{"compound": "polar orthorhombic ZrO2 (space group 29) with a cation-site Ti fraction of 9.38%", "system": "stress-free, one quasi-random Zr29Ti3O64 cell", "method": "r²SCAN", "remark": "not checked against measurements", "mean optical permittivity": 5.15}
{"compound": "t-phase Hf0.5Zr0.5O2 (space group P42/nmc) with 6.25 cation% Si", "system": "clamped to the polar phase's (001) plane at -1% biaxial strain, in its own lowest orientation, one quasi-random Hf15Zr15Si2O64 cell", "method": "r²SCAN", "remark": "not checked against measurements; the tetragonal cell is distorted, and is tetragonal only on average", "mean optical permittivity": 4.76}
{"compound": "polar orthorhombic (Pca21) Hf0.5Zr0.5O2 with Al on 6.25% of the cation sites, Ge on 3.12% of the cation sites and compensating vacancies on 1.56% of the O sites", "system": "stress-free, one quasi-random Zr15Hf14Al2GeO63 cell", "method": "r2SCAN+rVV10", "remark": "not checked against measurements", "mean optical permittivity": 4.77}
{"compound": "monoclinic (P21/c) ZrO2 with Sc on 6.25% of the cation sites and Ta on 6.25% of the cation sites", "system": "stress-free, one quasi-random Zr28Sc2Ta2O64 cell", "method": "r2SCAN+rVV10", "remark": "not checked against measurements", "mean optical permittivity": 4.92}